C$_{14}$H$_{12}$O$_{5}$ [P-1, No. 2] by r²SCAN+rVV10 → elastic constant (C45) 4.5 GPa, elastic constant (C46) 2.2 GPa, elastic constant (C56) 0.2 GPa
ThCsBS$_{4}$ [P2$_{1}$/m, No. 11] by r²SCAN → r2SCAN gap without the coupling 2.81 eV